Computed values

Within HSE06 hybrid DFT, barium aluminum oxide (Ba2Al2O5) (space group Pbca) is found to have a theoretical band gap of 5.54 eV.

Zr3SiN (space group Cmcm) was studied in r2SCAN meta-GGA, where its rigidity modulus equals 103 GPa and its Young's modulus (Y) equals 258 GPa.

Within r2SCAN meta-GGA, Na2Zn16Al intermetallic (space group R3m) is found to have a rigidity modulus of 34 GPa and a Young's modulus (Y) of 87 GPa.

Within r2SCAN meta-GGA, Hf8C4N3 (space group C2/m) is found to have a middle principal plasma frequency normalised by the highest of 0.93, a solar absorptivity of a planar surface of 48 %, a daylight transmittance at a film thickness of 10 nm of 34 %, a negative of the ratio of the real to the imaginary part of the permittivity at 633 nm of 0.00, a R(633 nm) of 49 % and a polarization contrast in reflectance at 633 nm of 1 points.

SiPN3 (space group P21) (temperature: 300, mass of: Si, mass: 118.7) was studied in Boltzmann equation in the hybrid HSE06, with Si's mass set to 118.7, where its relative coherence contribution to the lattice thermal conductivity at 300 K (BTE, HSE06, mass of one element modified) equals 0.06 %, its relative contribution of four-phonon processes to the scattering of heat-carrying modes at 300 K, from the HSE06 Boltzmann transport equation with the atomic mass of one element modified equals 2.8 %, its phonon mean free path at 50% cumulative lattice thermal conductivity at 300 K (BTE, HSE06, one element's mass changed) equals 575.2 nm, its κ_L along a at 300 K (HSE06 BTE, one element's mass changed) equals 81.17 W/m·K, its HSE06 phonon thermal conductivity in the b direction at 300 K from Boltzmann transport theory with one element's mass artificially altered equals 92.55 W/m·K and its c-axis κ_L at 300 K (HSE06, phonon BTE, one element's mass modified) equals 77.37 W/m·K.

Within r²SCAN+rVV10, an orthorhombic zinc tin nitride(110) slab (space group Pna21) (remark: may be polar) is found to have a surface energy of 1.82 J m-2.

Within r2SCAN meta-GGA, sodium bismuth oxide (Na5BiO5) (space group C2/m) is found to have a maximum directional lattice thermal conductivity at 300 K from the Boltzmann transport equation with r2SCAN of 6.86 W/m·K.

Within Boltzmann equation in r²SCAN, Ti8In4BN3 (space group P-3m1) is found to have a fraction of the phonon thermal conductivity carried by interband tunneling at 300 K (r2SCAN BTE) of 0.73 % and a mean relative phonon linewidth at 300 K (r2SCAN) of 0.7 %.

HgCdTeSe (space group R3m) was studied in r²SCAN+rVV10, where its atomic volume equals 31.6 Å³ per atom.

rhombohedral bismuth telluride was studied in rev-vdW-DF2, where its total magnetic moment per atom equals 0.00 μB per atom.

Within r2SCAN meta-GGA, strontium iron iridium oxide (SrFeIrO6) (space group P312) is found to have a MFP below which phonons contribute 50% of κ_lat at 300 K (r²SCAN, BTE) of 25.1 nm and a 4ph scattering rate Γ_4ph normalised by the total rate for heat-carrying modes at 300 K (BTE with r2SCAN force constants) of 5.9 %.

rubidium copper iodide (Rb5CuI4) (space group I4/mmm) was studied in r²SCAN+rVV10, where its ΔH_f equals -1.22 eV per atom.

Within r2SCAN meta-GGA, Au2BeGeSe4 (space group I-4) is found to have a theoretical band gap of 0.07 eV.

Within r2SCAN meta-GGA, scandium nickel germanide (ScNiGe) (space group Pnma) is found to have a rigidity modulus of 69 GPa and a Young's modulus (Y) of 176 GPa.

Within r2SCAN meta-GGA, lanthanum cobalt germanide (LaCo5Ge3) (space group Cmcm) is found to have a ΔH_f of -0.28 eV per atom.

A (-111) slab of strontium niobium oxide (Sr6Nb2O11) (space group P1) was studied in r2SCAN meta-GGA (remark: perhaps lowered by a distortion), where its surface energy equals 1.04 J m-2.

Within r²SCAN+U, vanadium molybdenum oxide (V4Mo2O13) (space group P1) is found to have an atomic volume of 12.4 Å³ per atom.

calcium titanium oxide (Ca4Ti4O11) (space group P1) was studied in r²SCAN+U, where its theoretical band gap equals 0.22 eV.

Within r2SCAN meta-GGA, scandium gallium nitride (Sc6Ga2N) (space group Fm-3m) is found to have a rigidity modulus of 48 GPa and a Young's modulus (Y) of 122 GPa.

A (100) slab of strontium tungsten oxide (Sr5W3O14) (space group Aea2) was studied in r2SCAN meta-GGA, where its surface energy equals 0.93 J m-2.

tungsten disulfide (space group R3m) was studied in a model fitted to full electron-phonon transport (PBEsol, on bands fitted to HSE06's, with spin-orbit coupling), where its optimal orientation-averaged n-type S²σ from a model fitted to full e-ph matrix elements equals 130 μW/(cm K²).

lithium rhodium oxide (Li8RhO6) (space group R-3) was studied in r2SCAN meta-GGA, where its density equals 3.40 g cm⁻³, its energy relative to competing phases equals 9 meV atom⁻¹ and its cohesive energy equals 4.15 eV per atom.

Within a calculation of effective masses (r²SCAN on HSE06's structure, without spin-orbit coupling), calcium scandate (space group Cmce) is found to have an average hole effective mass of 2.09 mₑ, a hole effective mass in the lightest direction of 0.76 mₑ, a DOS effective mass m_d* for holes of 5.61 mₑ, an energy separation between the highest and second-highest valence bands at the VBM k-point of 0.35 eV, a minimum splitting between the top two valence bands near the VBM of 0.06 eV and a depth of the highest opposite-spin valence state below the valence band maximum of 0.00 eV.

Within r²SCANh, ordered Mg0.25Hg0.25Zn0.5S (space group I-4) is found to have a theoretical minimum direct band gap of 2.60 eV, a theoretical E_gap with SO coupling of 2.58 eV, a density of 4.62 g cm⁻³ and an energy relative to competing phases of 22 meV atom⁻¹.